When perchlorobenzene [P2$_1$/c] is calculated with DD-PBE0, the calculated energy gap is 6.1 eV.
We ran HSE06+D3 on C4H6N4O3Se2 [P-1] (at 2 GPa) and found that its calculated energy gap is 4.1 eV.
When Cu2ZnSi2 [C2/m] (+2% biaxial strain in the (001) plane, other dimensions held) is calculated with HSEsol, the calculated energy gap is 0.0 eV.
We ran HSE on Ta$_4$Ru$_2$NiAl$_9$ [P4mm] ((001) biaxial strain, ε = -3%) and found that its calculated energy gap is 0.0 eV.